Simulation summary

optB88-vdW//r2SCAN+rVV10 gives bis(ethylcyclopentadienyl)ruthenium adsorbed on a full inhibitor layer of acetic acid (bound by AcOH + OH* → C2H3O2* + H2O; 4.5 per nm²), less one molecule per cell, on hydroxylated m-ZrO2(-111), bridging OH coverage 4.5 nm⁻² (slab cell with a surface area of 1.33 nm²) (remark: not checked against measurements) a molecular adsorption energy (negative if bound) of -1.30 eV. optB88-vdW//r2SCAN+rVV10 predicts that bis(ethylcyclopentadienyl)ruthenium adsorbed on a full inhibitor layer of aniline (bound by aniline + OH* → C6H6N* + H2O; 4.5 per nm²) on amorphous Al2O3 surface bearing 7.2 OH groups per nm² (slab cell with a surface area of 1.11 nm²) (remark: not checked against measurements; one patch of a glass that a learned potential made; the slab has a lower form) has a molecular adsorption energy (negative if bound) of -0.88 eV. r2SCAN+rVV10 gives MoCl5 adsorbed on a full inhibitor layer of trimethoxy(propyl)silane (bound by Si(nPr)(OMe)3 + H* → SiC5H13O2* + CH4O; 2.8 per nm²) on amorphous SiO2 surface bearing 4.1 OH groups per nm² (slab cell with a surface area of 1.45 nm²) (remark: not checked against measurements; one patch of a glass that a learned potential made; the slab has a lower form) a molecular adsorption energy (negative if bound) of -0.54 eV. rev-vdW-DF2//r2SCAN+rVV10 predicts that MoO2Cl2 adsorbed on a full inhibitor layer of butylphosphonic acid (bound by BuPO3H2 + OH* → PC4H10O3* + H2O; 3.4 per nm²), less one molecule per cell, on amorphous TiO2 surface bearing 4.1 OH groups per nm² (slab cell with a surface area of 1.46 nm²) (remark: not checked against measurements; one patch of a glass that a learned potential made; the reference layer relaxed to a lower form) has a molecular adsorption energy (negative if bound) of -0.77 eV. optB88-vdW//r2SCAN+rVV10 gives H2 adsorbed on a full inhibitor layer of acetic acid (bound by AcOH + OH* → C2H3O2* + H2O; 3.9 per nm²) on amorphous Ta2O5 surface bearing 4.7 OH groups per nm² (slab cell with a surface area of 1.27 nm²) (remark: r2SCAN+rVV10 missed its lab check on layers' densities and losses; one patch of a glass that a learned potential made; the reference surface relaxed to a lower form; the slab has a lower form) a molecular adsorption energy (negative if bound) of -0.12 eV. HSE06-D3(BJ)//r2SCAN+rVV10 gives H2 adsorbed on amorphous WO3 with 4.1 OH per nm² (a model of tungsten's native oxide), carrying the product of O-H* + MoO2Cl2 → O-MoO2Cl* + HCl (slab cell with a surface area of 1.46 nm²) (remark: not checked against measurements; one patch of a glass that a learned potential made; the precursor's own reaction is doubtful) a molecular adsorption energy (negative if bound) of -0.05 eV. optB88-vdW//r2SCAN+rVV10 gives HfCl4 adsorbed on AlN(0001) with 3/4 ML NH2 and 1/4 ML NH3 on the top-layer Al atoms (slab cell with a surface area of 1.00 nm²) (remark: not checked against measurements; the polar slab has an unscreened field) a molecular adsorption energy (negative if bound) of -1.54 eV. rev-vdW-DF2//r2SCAN+rVV10 gives dichlorobis(cyclopentadienyl)hafnium adsorbed on a full inhibitor layer of butanethiol (bound by BuSH → C4H9S* + ½ H2; 5.7 per nm²), less one molecule per cell, on clean (0001) facet of Ru (slab cell with a surface area of 1.57 nm²) (remark: not checked against measurements) a molecular adsorption energy (negative if bound) of -0.55 eV. optB88-vdW//r2SCAN+rVV10 gives tetrakis(dimethylamido)hafnium adsorbed on a full inhibitor layer of butanoic acid (bound by nPrCOOH + NH2* → C4H7O2* + NH3; 4.3 per nm²), less one molecule per cell, on amorphous Si3N4 with surface densities of 4.3 NH2 and 4.3 NH per nm² (slab cell with a surface area of 1.16 nm²) (remark: not checked against measurements; one patch of a glass that a learned potential made; the slab has a lower form) a molecular adsorption energy (negative if bound) of -0.97 eV. rev-vdW-DF2//r2SCAN+rVV10 predicts that tetrakis(dimethylamido)hafnium adsorbed on a full inhibitor layer of N,N-dimethylaniline (bound by PhNMe2 → C8H10N* + ½ H2; 2.0 per nm²), less one molecule per cell, on clean (110) facet of W (slab cell with a surface area of 1.48 nm²) (remark: not checked against measurements) has a molecular adsorption energy (negative if bound) of -0.79 eV. r2SCAN+rVV10 predicts that H2 adsorbed on a-MoO3 surface (4.1 OH nm⁻²) representing the native oxide of molybdenum (slab cell with a surface area of 1.46 nm²) (remark: not checked against measurements; one patch of a glass that a learned potential made) has a molecular adsorption energy (negative if bound) of -0.12 eV. optB88-vdW//r2SCAN+rVV10 gives acetylacetone (enol) adsorbed on TiN(111) with a full monolayer of O at the next-layer N lattice sites and 1/3 ML H bonded to O (slab cell with a surface area of 0.93 nm²) (remark: not checked against measurements) a molecular adsorption energy (negative if bound) of -1.15 eV. HSE06-D3(BJ)//r2SCAN+rVV10 predicts that (cyclopentadienyl)tris(dimethylamido)hafnium adsorbed on a full inhibitor layer of methanesulfonic acid (bound by MeSO3H + OH* → CH3SO3* + H2O; 4.2 per nm²), less one molecule per cell, on amorphous HfO2 surface bearing 6.7 OH groups per nm² (slab cell with a surface area of 1.19 nm²) (remark: not checked against measurements; one patch of a glass that a learned potential made; the reference layer relaxed to a lower form) has a molecular adsorption energy (negative if bound) of -1.05 eV. optB88-vdW//r2SCAN+rVV10 gives imidazole adsorbed on clean (110) facet of Mo (slab cell with a surface area of 1.12 nm²) (remark: not checked against measurements) a molecular adsorption energy (negative if bound) of -2.16 eV. optB88-vdW//r2SCAN+rVV10 predicts that MoCl5 adsorbed on a full inhibitor layer of acetic acid (bound by AcOH + OH* → C2H3O2* + H2O; 5.6 per nm²) on Cu2O(100) with bridging OH at an areal density of 5.6/nm², standing in for copper's native oxide (slab cell with a surface area of 1.43 nm²) (remark: not checked against measurements; its electronic state is in doubt) has a molecular adsorption energy (negative if bound) of -0.88 eV. r2SCAN+rVV10 predicts that MoCl5 adsorbed on a full inhibitor layer of acetic acid (bound by AcOH → C2H3O2* + H*; 3.2 per nm²) on bare C54-TiSi2(001) (1.57 nm² cell) (remark: not checked against measurements; includes a rearrangement of the surface; the slab has a lower form) has a molecular adsorption energy (negative if bound) of -1.81 eV.